{"formula": "Mg3ZnCd2S3Se3", "sg": "Cm", "xc": "PET-OMAD-S (machine-learned potential)", "polycrystalline transverse sound velocity [km s⁻¹]": 2.054, "Debye temperature (elastic) [K]": 237.6}
{"formula": "Y4Ni2SiGe3", "sg": "#8", "xc": "PET-OMat-S (machine-learned potential)", "polycrystalline transverse sound velocity [km s⁻¹]": 3.033, "Debye temperature (elastic) [K]": 370.9}
{"formula": "Co4Ni3Pt2Cu", "sg": "Cm", "xc": "PET-OMat-S (machine-learned potential)", "polycrystalline transverse sound velocity [km s⁻¹]": 2.544, "Debye temperature (elastic) [K]": 369.9}
{"formula": "MgZnPt6", "sg": "#225", "xc": "PET-OMat-S (machine-learned potential)", "polycrystalline transverse sound velocity [km s⁻¹]": 1.943, "Debye temperature (elastic) [K]": 261.7}
{"formula": "La4AsPTe2", "sg": "Pmm2", "xc": "PET-OMAD-S (machine-learned potential)", "polycrystalline transverse sound velocity [km s⁻¹]": 1.971, "Debye temperature (elastic) [K]": 210.9}
{"formula": "Ag3AuIn8", "sg": "P422", "xc": "PET-OMat-S (machine-learned potential)", "polycrystalline transverse sound velocity [km s⁻¹]": 1.048, "Debye temperature (elastic) [K]": 123.7}
{"formula": "Cs2NiCl5", "sg": "#107", "xc": "GGA-PBEsol", "polycrystalline transverse sound velocity [km s⁻¹]": 1.341, "Debye temperature (elastic) [K]": 140.7}
{"formula": "MgHg4STe2Se2", "sg": "#6", "xc": "PET-MAD-S 1.6 (machine-learned potential)", "polycrystalline transverse sound velocity [km s⁻¹]": 1.366, "Debye temperature (elastic) [K]": 146.3}
{"formula": "Zn2Ge2SbAs3", "sg": "C2", "xc": "MACE-MPA-0 (machine-learned potential)", "polycrystalline transverse sound velocity [km s⁻¹]": 2.175, "Debye temperature (elastic) [K]": 248.4}
{"formula": "Sc2ZrCo3", "sg": "#123", "xc": "r²SCAN", "polycrystalline transverse sound velocity [km s⁻¹]": 3.294, "Debye temperature (elastic) [K]": 433.1}
{"formula": "Al9NiPt5", "sg": "R3", "xc": "MACE-MPA-0 (machine-learned potential)", "polycrystalline transverse sound velocity [km s⁻¹]": 2.869, "Debye temperature (elastic) [K]": 380.0}
{"formula": "RhAgAuZn3", "sg": "#139", "xc": "PET-OMAD-S (machine-learned potential)", "polycrystalline transverse sound velocity [km s⁻¹]": 1.886, "Debye temperature (elastic) [K]": 259.4}
{"formula": "Fe2Co5Ni2Pd3", "sg": "C2/m", "xc": "PET-OMat-S (machine-learned potential)", "polycrystalline transverse sound velocity [km s⁻¹]": 2.752, "Debye temperature (elastic) [K]": 397.2}
{"formula": "Ta4Co3IrGe4", "sg": "#160", "xc": "MACE-MPA-0 (machine-learned potential)", "polycrystalline transverse sound velocity [km s⁻¹]": 2.069, "Debye temperature (elastic) [K]": 270.6}
{"formula": "Hf3ZrNi6", "sg": "#8", "xc": "PET-OMat-S (machine-learned potential)", "polycrystalline transverse sound velocity [km s⁻¹]": 2.008, "Debye temperature (elastic) [K]": 272.7}
{"formula": "MnFe2Ni2", "sg": "R-3m", "xc": "GGA-PBEsol", "polycrystalline transverse sound velocity [km s⁻¹]": 2.696, "Debye temperature (elastic) [K]": 408.3}
{"formula": "Mg2Ni10As3P", "sg": "#5", "xc": "PET-OMat-S (machine-learned potential)", "polycrystalline transverse sound velocity [km s⁻¹]": 2.514, "Debye temperature (elastic) [K]": 356.1}
{"formula": "BeAg2SnTe3S", "sg": "#1", "xc": "PET-OMat-S (machine-learned potential)", "polycrystalline transverse sound velocity [km s⁻¹]": 1.769, "Debye temperature (elastic) [K]": 193.4}
{"formula": "NiPt3Pd8Tl4", "sg": "#139", "xc": "MACE-MPA-0 (machine-learned potential)", "polycrystalline transverse sound velocity [km s⁻¹]": 1.662, "Debye temperature (elastic) [K]": 216.3}
{"formula": "Ni2Pd3AuZn6", "sg": "#107", "xc": "SevenNet-0 (machine-learned potential)", "remark": "doubtful: it relaxed to a cell whose proportions differ from the given one's by over 8%", "polycrystalline transverse sound velocity [km s⁻¹]": 1.385, "Debye temperature (elastic) [K]": 194.4}
{"formula": "Co7Cu2Ag", "sg": "#38", "xc": "EAM (force field)", "polycrystalline transverse sound velocity [km s⁻¹]": 2.360, "Debye temperature (elastic) [K]": 345.6}
{"formula": "La4AgAuSi4", "sg": "#8", "xc": "PET-OMAD-S (machine-learned potential)", "polycrystalline transverse sound velocity [km s⁻¹]": 2.421, "Debye temperature (elastic) [K]": 281.4}
{"formula": "Gd3Ni3AlGa2", "sg": "#38", "xc": "SevenNet-0 (machine-learned potential)", "polycrystalline transverse sound velocity [km s⁻¹]": 1.626, "Debye temperature (elastic) [K]": 207.4}
{"formula": "SrCaSe2S2", "sg": "#30", "xc": "r²SCAN", "polycrystalline transverse sound velocity [km s⁻¹]": 2.804, "Debye temperature (elastic) [K]": 319.6}